reaction Rh(EtCp)(cod)* → Rh(cod)* + (EtCp)* on Rh(111) precovered with 7.6 O per nm², 1.57 nm² cell, cod: 1,5-cyclooctadiene by rev-vdW-DF2 (remark: this method missed its lab check on clean surfaces' barriers; the layer has a lower arrangement that the search missed; the layer rearranges into a higher form than its reference, and a lower one may exist; the search may have missed a lower arrangement of the layer; the clean surface's value is doubtful; the saddle is mainly another motion than the bond's breaking; it binds differently on the clean surface) -> ΔEa,app (covered − clean), with gas-phase reference states 0.82 eV
decomposition of surface-bound CH₃CH₂I to surface-bound CH₂CH₂I and H on Mo(110) with 8.9 coadsorbed Cl atoms per nm², simulation cell of 1.12 nm² in the surface plane by RPBE//rev-vdW-DF2 (remark: the barrier may be too high, as the path starts above the reactants' lowest state; the layer rearranges into a higher form than its reference, and a lower one may exist; the clean surface's value is doubtful; it binds differently on the clean surface) -> ΔEa,app (covered − clean), with gas-phase reference states 3.11 eV
the reaction Ru(acac)3* → Ru(CH3C(O)CHC(CH2)O)(acac)2* + H* on Ru(10-15) precovered with 10.6 B per nm², 1.69 nm² cell, acac: acetylacetonate by r2SCAN+rVV10//rev-vdW-DF2 (remark: the same calculation in rev-vdW-DF2 missed its lab check on clean surfaces' barriers; the surface itself rearranges; the search may have missed a lower arrangement of the layer; it binds differently on the clean surface) -> ΔEa,app (covered − clean), with gas-phase reference states 2.78 eV
reaction CH3* → CH2* + H* on Al-terminated γ-TiAl(110) precovered with 10.2 CH3 per nm², simulation cell of 1.37 nm² in the surface plane by r2SCAN+rVV10//rev-vdW-DF2 (remark: the same calculation in rev-vdW-DF2 missed its lab check on clean surfaces' barriers; the layer has a lower arrangement that the search missed; the surface itself rearranges; counts from the reactant's rearranged layer; the top may be too high, as its layer is in a higher form than the reactant's; may include a further rebuilding of the surface; the slab's lower magnetic state isn't used) -> ΔEa,app (covered − clean), with gas-phase reference states -0.13 eV
reaction HCOOH* → HCOO* + H* on Ir(211) precovered with 1.6 hfac per nm², 1.82 nm² cell, hfac: hexafluoroacetylacetonate by r2SCAN+rVV10//rev-vdW-DF2 (remark: the same calculation in rev-vdW-DF2 missed its lab check on clean surfaces' barriers; the clean surface's cell may differ in width) -> ΔEa,app (covered − clean), with gas-phase reference states -0.21 eV
Ta(CH₃)₃Cl₂* → Ta(CH₃)₃Cl* + Cl* on TaSi₂(10-12), Si-terminated, 6.5 CH₃ nm⁻² precoverage, simulation cell of 1.53 nm² in the surface plane by RPBE//rev-vdW-DF2 (remark: the saddle has no imaginary mode on a rigid slab; the surface itself rearranges; the layer rearranges into a higher form than its reference, and a lower one may exist; it binds differently on the clean surface) -> ΔEa,app (covered − clean), with gas-phase reference states 3.40 eV
the reaction Cu(iPr-amd)* + H* → Cu* + HiPr-amd* on Al-terminated θ-CuAl2(001) precovered with 16.4 H per nm², 1.83 nm² cell, HiPr-amd: N,N'-diisopropylacetamidine, iPr-amd: N,N'-diisopropylacetamidinate by optB88-vdW//rev-vdW-DF2 (remark: the same calculation in rev-vdW-DF2 missed its lab check on clean surfaces' barriers; the barrier may be too high, as the path starts above the reactants' lowest state; the surface itself rearranges; the layer rearranges into a higher form than its reference, and a lower one may exist; may include a further rebuilding of the surface; the clean surface's value is doubtful; the barrier may be too low, as DFT didn't follow the whole path; the clean surface's cell may differ in width) -> ΔEa,app (covered − clean), with gas-phase reference states 1.15 eV
elementary reaction SiH₃Cl* → SiH₃* + Cl* on the Si-terminated (111) surface of C54-phase TiSi₂ at a preadsorbed F coverage of 15.4 nm⁻², simulation cell of 1.36 nm² in the surface plane by r2SCAN+rVV10//rev-vdW-DF2 (remark: the same calculation in rev-vdW-DF2 missed its lab check on clean surfaces' barriers; the layer has a lower arrangement that the search missed; the barrier may be too high, as the path starts above the reactants' lowest state; the surface itself rearranges; counts from the reactant's rearranged layer; the top may be too high, as its layer is in a higher form than the reactant's; may include a further rebuilding of the surface; it binds differently on the clean surface) -> ΔEa,app (covered − clean), with gas-phase reference states 1.86 eV
the reaction MoH2Cp2* → MoH2(cyclo[CCHCHCHCH])(Cp)* + H* on Si-terminated tetragonal MoSi2(112) precovered with 19.4 Mo per nm², 1.65 nm² cell by rev-vdW-DF2 (remark: this method missed its lab check on clean surfaces' barriers; the clean surface's value is doubtful; it binds differently on the clean surface) -> ΔEa,app (covered − clean), with gas-phase reference states -3.97 eV
adsorbed SiH₃N(CH₃)₂ → adsorbed SiH₂N(CH₃)₂ + adsorbed H on Ni/Si-terminated NiSi(111) bearing 0.6 iPr-dad ligands per nm², 1.54 nm² cell, iPr-dad: 1,4-diisopropyl-1,4-diazabutadiene by RPBE//rev-vdW-DF2 (remark: the clean surface's value is doubtful; the clean surface's cell may differ in width; it binds differently on the clean surface) -> ΔEa,app (covered − clean), with gas-phase reference states 0.11 eV